DFT results

Within PBEsol on HSE06 geometries, a defect pair of an yttrium dopant on a hafnium site and an yttrium dopant on a hafnium site in tetragonal HfSiO₄ (I4₁/amd, #141) (charge 0, spin 1, about C2h symmetry, nucleus: O with 1 Si at 1.60 Å and 2 Hf at 2.13 to 2.29 Å, 2.67 Å from the atom with the most spin, mean of 4 alike) is found to have a ¹⁷O hyperfine coupling (A_xx + A_yy + A_zz)/3 of -0.74 MHz, an anisotropic part b of the ¹⁷O hyperfine interaction (A∥ = a_iso + 2b) of -4.61 MHz and a site spin magnetisation (Voronoi-cell integration) of 0.057 electrons. Within PBEsol on HSE06 geometries, F on O's site next to La on Hf's site in HfZrO4 (Pc) (polar orthorhombic phase, Hf and Zr in alternate (001) planes, charge -1, spin 1/2, on the O site with 1 Hf and 2 Zr at a mean 2.11 Å, about C1 symmetry, nucleus: O with 2 Zr at 2.06 to 2.23 Å, 1 Hf at 2.15 Å and 1 La at 2.82 Å, 2.23 Å from the atom with the most spin) is found to have a ¹⁷O hyperfine coupling (A_xx + A_yy + A_zz)/3 of -2.99 MHz, an anisotropic part b of the ¹⁷O hyperfine interaction (A∥ = a_iso + 2b) of -3.94 MHz, a C_Q(¹⁷O) of 0.94 MHz and a site spin magnetisation (Voronoi-cell integration) of 0.054 electrons. C on O's site next to Ga on Al's site in alpha-Al2O3 (R-3c) (charge 0, spin 1, about C1 symmetry, nucleus: O with 4 Al at 1.85 to 2.05 Å, 2.59 Å from the atom with the most spin) was studied in DD-PBE0 on HSE06 geometries, where its ¹⁷O hyperfine coupling (A_xx + A_yy + A_zz)/3 equals -13.3 MHz, its anisotropic part b of the ¹⁷O hyperfine interaction (A∥ = a_iso + 2b) equals -4.40 MHz, its C_Q(¹⁷O) equals 2.30 MHz and its site spin magnetisation (Voronoi-cell integration) equals 0.050 electrons. Within HSE06, a ruthenium dopant on a zirconium site in monoclinic ZrO₂ (charge -1, spin 1/2, about C1 symmetry, nucleus: O with 3 Zr at 2.13 to 2.28 Å and 1 Ru at 2.23 Å, 2.23 Å from the atom with the most spin) is found to have a ¹⁷O hyperfine coupling (A_xx + A_yy + A_zz)/3 of -5.01 MHz, an anisotropic part b of the ¹⁷O hyperfine interaction (A∥ = a_iso + 2b) of -2.05 MHz, a C_Q(¹⁷O) of -2.07 MHz, a quadrupolar asymmetry parameter η_Q of 0.42, a site spin magnetisation (Voronoi-cell integration) of 0.010 electrons and a spin-up minus spin-down s occupation in the atom's PAW sphere of 0.001 electrons. Sn on Hf's site next to Y on Hf's site in monoclinic HfO2 (P21/c) (charge 0, spin 1/2, about C1 symmetry, nucleus: O with 3 Hf at 2.04 to 2.13 Å, 2.77 Å from the atom with the most spin) was studied in HSE06, where its ¹⁷O hyperfine coupling (A_xx + A_yy + A_zz)/3 equals -3.74 MHz, its anisotropic part b of the ¹⁷O hyperfine interaction (A∥ = a_iso + 2b) equals -4.09 MHz, its C_Q(¹⁷O) equals 0.80 MHz, its quadrupolar asymmetry parameter η_Q equals 0.71, its site spin magnetisation (Voronoi-cell integration) equals 0.022 electrons and its spin-up minus spin-down s occupation in the atom's PAW sphere equals 0.001 electrons. Within r²SCAN on HSE06 geometries, a defect pair of an aluminum dopant on an yttrium site and interstitial hydrogen in cubic Y₂O₃ (Ia-3, #206) (charge +2, spin 1/2, on the Y site with 6 O at a mean 2.28 Å, about C1 symmetry, nucleus: O with 1 Al at 1.82 Å and 3 Y at 2.38 to 2.60 Å, 2.93 Å from the atom with the most spin) (remark: in a test radical the isotropic part was over 25% off the all-electron value) is found to have a ¹⁷O hyperfine coupling (A_xx + A_yy + A_zz)/3 of -7.46 MHz and an anisotropic part b of the ¹⁷O hyperfine interaction (A∥ = a_iso + 2b) of -8.57 MHz. Tc on Si's site in α-quartz SiO2 (P3221) (charge -1, spin 2, about C2 symmetry, nucleus: O with 2 Si at 1.61 to 1.63 Å, 4.24 Å from the atom with the most spin, mean of 2 alike) was studied in PBEsol on HSE06 geometries, where its ¹⁷O hyperfine coupling (A_xx + A_yy + A_zz)/3 equals -0.88 MHz, its anisotropic part b of the ¹⁷O hyperfine interaction (A∥ = a_iso + 2b) equals -0.38 MHz, its C_Q(¹⁷O) equals -4.48 MHz and its site spin magnetisation (Voronoi-cell integration) equals 0.008 electrons.